Simulation summary

crystal & space group & functional & remark & net magnetization [μ_B/atom] \\
\hline
ScRb$_3$TeO$_6$ & R$\bar{3}$c & r2SCAN meta-GGA & - & 0.00 \\
Ag$_{11}$V$_{12}$O$_{36}$ (silver vanadium oxide) & C2 & r2SCAN+U & the magnetic order is undecided & 0.02 \\
intermetallic ScPt$_{2}$In$_{2}$ & Pmmn & r2SCAN meta-GGA & - & 0.00 \\
ScFeGe$_{2}$ (scandium iron germanide) & Pbam & r2SCAN meta-GGA & - & 0.00 \\
Cs2PtTe2S & P21/m & r2SCAN+rVV10 & - & 0.00 \\
MgAl$_{2}$Te$_{3}$Se & Aem2 & r2SCAN+rVV10 & - & 0.00 \\
Mg$_{14}$Cd$_{6}$Zn$_{14}$TeSe$_{35}$ & Cm & HSEsol & - & 0.00 \\
CaPbMgWO6 & Pc & r2SCAN+rVV10 & - & 0.00 \\
intermetallic Fe$_{6}$Ru$_{7}$Ga & R$\bar{3}$ & r2SCAN meta-GGA & - & 0.00 \\
La$_{4}$AsN$_{3}$ & Pmmn & r2SCAN meta-GGA & - & 0.00 \\
Ca$_{2}$IrTaO$_{6}$ (calcium iridium tantalum oxide) & P2$_{1}$/c & DFT (PBEsol) & - & 0.00 \\
Ba$_{4}$Y$_{2}$O$_{5}$ (barium yttrium oxide) & P4/mmm & r2SCAN+rVV10 & the magnetic order is undecided & 0.09 \\
Na2La2Ti2GeO10 & I4/mmm & r2SCAN meta-GGA & - & 0.00 \\
TlNb$_{2}$O$_{5}$ (thallium niobium oxide) & Pnma & r2SCAN meta-GGA & - & 0.00 \\
Cu$_{4}$WO$_{5}$ (copper tungsten oxide) & I4 & r2SCAN+U+rVV10 & - & 0.00 \\
Sr$_{7}$Cu$_{16}$SnO$_{24}$ (strontium copper tin oxide) & Pmm2 & r2SCANh & - & 0.00 \\